Computed values

Compound	Symmetry	System	Functional	Remark	Result
second TS in the Si-Ge bond-breaking reaction of the SiGe model cluster Si(GeH3)(OH)2-GeH3 with HF2⁻(aq)	-	6 further explicit waters, etchant at 1 mol/L, associative path; at this point: Si-Ge breaks	ωB97M-V/SMD//B3LYP-D4	-	Si(central)–Ge(leaving) Wiberg index 0.33; intrinsic atomic orbital (IAO) charge on the Si center 1.49 e; intrinsic atomic orbital (IAO) charge of the departing germanium -0.27 e
amorphous In-Zn oxide (In:Zn = 2:1)	-	In atom (bonded to 7 O at 2.15 to 2.50 Å), defect-free, quenched sample 4	DFT-r2SCAN	such values missed their lab check, which had only other elements; a learned potential made the glass	C_Q (e²qQ/h) of ¹¹⁵In 134 MHz; quadrupolar asymmetry parameter ηQ 0.54
BP (F-43m) with O on 6.25% of the P sites (2.7×10²¹ cm⁻³)	-	periodic array of neutral dopants, at the undoped r2SCAN lattice, site symmetry 3m, no spin-orbit coupling	TASK on r2SCAN geometries	not checked against measurements	calculated host Eg without dopants 1.481 eV; calculated eigenvalue gap between occupied and empty bands of the doped system on the k-mesh used 0.580 eV
Mo(110)/m-HfO2(010)/Mo(110) stack with 5.6 extra O atoms per nm²	-	Hf atom (bonded to 6 O at 2.04 to 2.23 Å; 2.1 Å from the defect's centre; 3.2 Å into the monoclinic HfO2(010) from the electrode's outer plane) at an O vacancy (4.4 Å into the monoclinic HfO2(010) from the electrode's outer plane) in a stack	DFT-r2SCAN	one small model of the interface	ground-state atoms-in-molecules (AIM) charge on Hf 2.10 e; number of electrons gained by the core-ionized atom in bands within ~1 eV of EF 0.15
BaF2(111)	-	top Ba atom (originally bonded to 7 F) carrying 1 OCH3 (the surface has 1 F fewer), periodic surface cell, 1.48 nm² in area	r2SCAN+rVV10	-	q_Bader(Ba) 1.70 e; net Bader charge of all ligands -0.82 e; outward displacement of the Ba atom 0.00 Å; bond length from the Ba atom to its nearest bonded surface atom 2.64 Å; residual coordination number of the Ba atom to the surface 6
amorphous indium gallium zinc oxide (In:Ga:Zn = 1:4:1 in atomic ratio) with interstitial oxygen	-	-	HSE06 (relaxed in HSE06)	a learned potential made the glass; not checked against measurements; it may sooner change its charge at most sites; a lower hop is often missed	standard deviation over sites of the lowest single-hop barrier (charge 0, the O-O bond passes to another pair of O) 0.26 eV
clean TiC(100) surface with an adsorbed Mg_6 cluster	-	lowest in energy among the flat-lying isomers	r2SCAN+rVV10	-	min. d(Mg–Mg), intracluster 2.90 Å; shortest bond length to surface C 2.16 Å; total Hirshfeld spin moment of the cluster 0.0 μB; metal–support adhesion energy of the whole cluster, with the free cluster held in its adsorbed shape (positive if bound) 8.68 eV
gallium and yttrium co-doped AlN, hexagonal BN-like polymorph with planarity enforced, 4.17% and 4.17% of cation sites respectively	-	zero external stress, random alloy modelled by one Al44Ga2Y2N48 SQS	DFT-PBEsol	not checked against measurements	energy referenced to the wurtzite polymorph 197.7 meV per formula unit
reaction Zr(N(CH3)2)4(g) + 3 [Al(CH3)2Cl]2(g) → ZrAl3(s) + 3 Al(CH3)Cl2(g) + 4 CH3NCH2(g) + 2 H2(g) + 9 CH3(g)	-	-	rev-vdW-DF2	this method missed its lab check, putting depositions too far uphill	reaction energy from total electronic energies 25.09 eV; ΔrG at 200 °C, pi = 1 bar for every gas 13.84 eV; ΔrG at 300 °C, pi = 1 bar for every gas 11.84 eV; ΔrG at 400 °C, pi = 1 bar for every gas 9.86 eV
reaction SiH4* → SiH3* + H* on Si-terminated CoSi2(111) precovered with 2.7 Me-amd per nm²	-	1.49 nm² cell, Me-amd: N,N'-dimethylacetamidinate	harmonic transition-state theory on RPBE//rev-vdW-DF2	the layer rearranges into a lower form than its reference; the layer has a lower arrangement that the search missed; counts from the reactant's rearranged layer	log10(k_rev/s⁻¹) at 300 °C, per site at unit coverages -4.6
Ir(111), with a quarter layer of O in fcc hollows (2×2)	-	intact adsorbed SiH3(NMe2), coverage 0.98 per nm²	r2SCAN on r2SCAN+rVV10 geometries	at best metastable, as a reacted form is lower	electron work function (EWF) with adsorbate 4.64 eV
gas-phase silylation Mo((CH3)3CN)2Cl2 + Si2H6 → Mo((CH3)3CN)2(SiH3)Cl + SiH3Cl	-	-	ωB97X-D3(BJ)	-	length of the reacting Mo–Cl bond in the first reactant 2.29 Å; Mayer bond order of the reacting Mo-Cl bond in the first reactant 0.93; Hirshfeld charge of Mo in the first reactant 0.70 e; second-reactant Si-Si bond length for the bond that reacts 2.33 Å; Mayer bond order for the Si-Si bond of the second reactant that undergoes reaction 0.95; net atomic charge of the reacting Si in reactant 2 by Hirshfeld partitioning 0.2 e
a C vacancy near the interface of SiO2 on 4H-SiC(1-100)	-	1.2 Å into the 4H-SiC from interface 2, at a site bonded to 4 Si	DFT-HSE06	one site in one model	total spin magnetisation in charge state +1 1 μB; shortest Si–Si internuclear distance across the vacancy with defect charge q = +1 3.04 Å; largest atomic Hirshfeld spin population, on Si, charge state +1 0.64 μB
a free-standing (100) film of 6 cation layers cut from polar orthorhombic (Pca21) Hf0.5Zr0.5O2	-	polar axis c, Hf and Zr in alternate planes, 1×2 cell, bare, doped with 2 Nd for Hf and 1 O vacancy per 51 Å² cell, dopants in the middle layers	one-shot HSE06 on r2SCAN+rVV10 orbitals and geometries	not checked against measurements; the doped film is only metastable	Nd incorporation energy from hexagonal Nd2O3 with monoclinic HfO2 formed 0.671 eV per Nd
non-crystalline Ga-Zn oxide of metal composition Ga:Zn = 1:5	-	Zn atom (bonded to 3 O at 1.89 to 1.93 Å), quenched structure 5, no defects	HSE06 on r2SCAN geometries	such values missed their lab check; a learned potential made the glass	⁶⁷Zn NMR quadrupolar coupling parameter C_Q 52.5 MHz
Si2N2O	No. 36	P at the Si position adjacent to Al at the Si position, charge 0, atom: Al with 1 O at 1.77 Å and 3 N at 1.81 to 1.82 Å, part of the defect	HSE06 ΔSCF on r2SCAN geometries	such values missed their lab check, which had only other elements	Al 2p BE shift referenced to the aluminum-on-silicon defect with charge -1 1.02 eV
Si40O70 model of amorphous SiOₓ with x = 1.75	-	reaction Si-O + HBr → Si-Br + H-O of one molecule with one Si-O bond, mean from a sample of 3 typical bonds	r2SCAN+rVV10	this method missed its lab check on reaction energies; the glass is a bond-switching model; at some sites the attacked bond doesn't fully break	ΔEr with respect to the isolated gas molecule and the empty glass host (exothermic if < 0) 1.31 eV
aqueous-phase scission of the tungsten–oxygen bond in WO2(OH)-OWO2OH (a molecular model for WO3) by the OH⁻ ion	-	2 more waters included explicitly, 1 mol dm⁻³ etchant, proceeds by hydrolysis	ωB97M-V/SMD//B3LYP-D4	this method missed its lab check; rough, as its top isn't a saddle; the metal has fewer neighbors than in many solids, so may react far more easily than its film; the metal may hold too few waters; ωB97M-V's barriers on metals are below measured ones; forms with a further bridge, which can be much lower, were left out	gas-phase electronic energy term in the Gibbs free energy barrier ΔG‡ at 25 °C 13.5 kJ/mol; continuum solvation contribution to the Gibbs energy of activation at 25 °C 14.0 kJ/mol; ZPE part of the Gibbs barrier (25 °C) -2.9 kJ/mol; thermal contribution to the activation enthalpy (excluding zero-point energy) at 25 °C -0.6 kJ/mol; −TΔS‡ at 25 °C 1.1 kJ/mol
reaction RuO(EtCp)* → Ru(EtCp)* + O* on Ru(10-15) precovered with 11.8 O per nm²	-	slab area 1.35 × 10⁻¹⁴ cm² per cell	rev-vdW-DF2	this method missed its lab check on clean surfaces' barriers; the layer rearranges into a higher form than its reference, and a lower one may exist; the search may have missed a lower arrangement of the layer	reaction barrier measured from the adsorbed reactant 0.98 eV
reaction AlCl3* → AlCl2* + Cl* on Al-terminated RuAl(100) precovered with 2.5 acac per nm²	-	1.61 nm² cell, acac: acetylacetonate	rev-vdW-DF2	this method missed its lab check on clean surfaces' barriers; the saddle has no imaginary mode on a rigid slab; any barrier to entering the layer is left out	apparent activation barrier, referenced to the gas-phase reactant -1.98 eV
the reaction SiH3N(CH3)2* → N(CH3)2* + SiH3* on Ni/Si-terminated NiSi(111) precovered with 1.9 dmap per nm²	-	1.54 nm² cell, dmap: 1-dimethylamino-2-propoxide	rev-vdW-DF2	the layer has a lower arrangement that the search missed	N-Si separation at the saddle point for the dissociating bond 1.98 Å; TS imaginary mode frequency with a frozen slab (absolute value) 554 cm-1; q_Bader(ads) at the TS -0.40 e; ZPVE correction to the forward barrier height -0.04 eV
(101) surface of α-cristobalite SiO2 bearing 4.9 single silanols per nm², with 0.6 HF per nm² added	-	recoil ejection of SiF from the surface, 1.63 nm² cell, 0 K, initial velocity along the outward normal given to the whole SiF unit, which is anchored by 3 Si-O bonds and whose Si sits 3.13 Å below the top atom	PBEsol on r2SCAN geometries	not checked against measurements	frozen-geometry removal energy E_rem of neutral SiF 16.44 eV
amorphous multicomponent oxide with In, Ga and Zn cations in a mole ratio of 2:1:3	-	Zn atom (bonded to 4 O at 1.92 to 2.05 Å), quenched structure 6, no defects	DFT-r2SCAN	such values missed their lab check; a learned potential made the glass	⁶⁷Zn NMR quadrupolar coupling parameter C_Q 15.0 MHz; quadrupolar asymmetry parameter ηQ 0.21
amorphous InGaZnO4	-	In atom (bonded to 5 O; 3.04 Å from the defect) at an O vacancy with one H 2.3 Å away (charge +1; as H on metal; the missing O was bonded to 1 In, 1 Ga and 2 Zn; the metals nearest to the vacant site are Ga at 2.0 Å, Zn at 2.2 Å, Zn at 2.4 Å, In at 3.0 Å and Ga at 3.1 Å)	LAK on r2SCAN geometries	such values missed their lab check, which had only other elements; a learned potential made the glass	C_Q (e²qQ/h) of ¹¹⁵In -180 MHz
am-HfO2 with a surface OH concentration of 6.7 per nm²	-	C atom (in C4H10AlO; bonded to 3 H and Al) of the adsorbed product of the step O-H* + AlMe2(OiPr) → O-AlMe(OiPr)* + CH4, areal coverage of 0.84 per square nanometer	r2SCAN ΔSCF on r2SCAN+rVV10 geometries	not checked against measurements; one small patch, and a learned potential made the glass; the product may have lower forms	ΔEB(C 1s) relative to gaseous Me2AlOiPr (reference C bound to 3 H and Al) -1.40 eV; initial-state part of the C 1s shift (relative to C bonded to 3 H and Al in gaseous AlMe2(OiPr)) -0.49 eV; final-state contribution to the C 1s core-level binding-energy shift relative to C bonded to 3 H and Al in gas-phase AlMe2(OiPr) -0.91 eV
vacancy-compensated La-doped Pca2₁ ZrO2, La on 6.25% of cation sites and vacancies on 1.56% of O sites	-	in-plane lattice fixed to the polar phase's (001) plane at -3% biaxial strain, most stable orientation of this phase, one Zr30La2O63 special quasirandom structure	r2SCAN+rVV10	not checked against measurements	calculated electronic band gap (counting any defect levels) 4.0 eV
hexagonal GaN	-	Zr at the Ga position, charge state +1	PBEsol (partly with r2SCAN force constants) + T-matrix	not checked against measurements; the defect's scattering is probably a little low; a charged defect's resonance can depend on the cell's size; from a small supercell, whose images affect the defect strongly	f_res,min from the phonon scattering phase shifts, sharp or broad resonance 3.7 THz
WC	No. 187	randomly distributed F_C substitutional defects, 24% of C sites, equivalent to 11.8 per 100 total lattice sites	DFT-PBEsol	many defects may have changed form on relaxing	DOS at EF 0.31 states/(eV atom)
gaseous Ga2(CH2SiMe3)4(OiPr)2 (CH2SiMe3 has SMILES C[Si](C)(C)[CH2-])	-	from the P-1 crystal, 2 f.u. per primitive cell, hypothetical, assumed isostructural with the In analogue	rev-vdW-DF2	-	net dipole moment 0.94 D; mean r(Ga–O) 1.990 Å; mean r(Ga–C) 1.981 Å
the product complex of the gas-phase abstraction Ni(tmeda)Cl2 + NH2 → Ni(CH3N(CH2)CH2CH2N(CH3)CH3)Cl2 + NH3	-	doublet; tmeda: tetramethylethylenediamine	PW6B95-D3(BJ)//ωB97X-D3(BJ)	not checked against measurements; spin-contaminated	ΔH_298 with respect to the isolated reactants -158.7 kJ/mol
wurtzite AlN alloyed with Sr and Sn at 8.33% and 8.33% of the cation sites, respectively	-	stress-free, one Al40Sr4Sn4N48 SQS, homogeneous ferroelectric reversal along the path through the layered-hexagonal nonpolar reference	HSE06 on r2SCAN+rVV10 geometries	-	calculated electronic band gap (at the transition state) 2.9 eV
α-As2Te3	-	Co interstitial	DFT-HSE06	a lower state may be missing; this method missed its lab check	upper limit of the stable charge-state range 2 e; minimum stable charge state -1 e